crystal, symmetry, system, method, remark, result, expt.
ordered InP₀.₄As₀.₄Sb₀.₂, Imm2, -1.5% (001) biaxial strain, GFN1-xTB (tight binding), -, "strain energy per atom 2.137 meV atom⁻¹; average in-plane normal stress (+ tensile, − compressive) -0.806 GPa", -
In₄GaBN₆, Cm, -, GFN1-xTB (tight binding), -, arithmetic mean of the Voigt and Reuss shear moduli 44.81 GPa; polycrystalline Young's modulus (Hill) 117.4 GPa; Poisson's ratio ν_H in the Hill approximation 0.310; longitudinal wave velocity of the polycrystalline aggregate 5.151 km/s; polycrystalline shear wave velocity 2.704 km/s; Debye temperature Θ_D from the average sound velocity 372.8 K, -
Cs₂RbCoF₅, P4/mbm, -, PBE+U, -, ΔH_f -2.67 eV/atom, -
Ba6N2PSb, P4/mmm, -, PET-OMat-S (machine-learned potential), without LO-TO splitting, highest Γ-point phonon frequency 352 1/cm, -
w-AlN, -, +3% biaxial (0001) strain at constant perpendicular cell length, r2SCAN+D4, -, static ε_r 8.8, "unstrained AlN (wurtzite, P63mc): static permittivity 8.5 (approximate)"
S₃Cl₂, P2₁/c, -, optB88-vdW, doubtful, CBM effective mass 0.92 m₀, -
ordered PbZr₀.₅Ti₀.₅O₃, Amm2, uniaxial [010] strain of +1%, DFT-PBE, -, strain energy per atom 0.587 meV atom⁻¹; uniaxial stress σ (positive in tension) 1.159 GPa, -
ordered Cd₀.₅Zn₀.₅Te, P4̄m2, -2.4% (110) biaxial strain, DFT-PBE, -, CBM effective mass 0.08 m₀, -
ordered Hf₀.₅Ti₀.₅C, P4/mmm, -, DFT-PBE, without LO-TO splitting, highest Γ-point phonon frequency 636 1/cm, -
Co₃Si₂, P6̄m2, -, WC, doubtful: it includes the strain energy of another functional's geometry, ΔH_f -0.36 eV/atom, -
ordered In₀.₅Ga₀.₅S₀.₂₅Se₀.₇₅, P3m1, +2% biaxial (0001) strain at constant perpendicular cell length, PBE+D3(BJ), -, CBM effective mass 0.10 m₀, -
ordered Ga₀.₅Al₀.₅Sb, P4̄m2, -, HSE06@PBE, -, calculated bandgap energy 0.99 eV, -
MnMoP2, P-6m2, at 3 GPa, DFT (LDA), -, calculated bandgap energy 0.00 eV, -
Ti5Al2C3, R-3m, -1% biaxial strain in the (10-10) plane, DFT-PBEsol, -, "density of states within about 0.2 eV of the Fermi energy 0.330 states/eV per atom; strain energy per atom 2.962 meV atom⁻¹; average in-plane normal stress (+ tensile, − compressive) -3.746 GPa", -
Sn3GeO8, Immm, -, DFT-PBE, -, lattice parameter along the a axis 6.320 Å; b-axis lattice constant 6.714 Å; c-axis length 6.732 Å; D_calc 6.473 g/cm³; nearest-neighbor distance averaged over all atoms 1.992 Å, -
B₂NP, P6̄m2, -, DFT (LDA), doubtful, arithmetic mean of the Voigt and Reuss shear moduli 48.48 GPa; polycrystalline Young's modulus (Hill) 124.7 GPa; C11 476.7 GPa; C12 242.8 GPa; C13 1.64 GPa; C33 32.05 GPa, -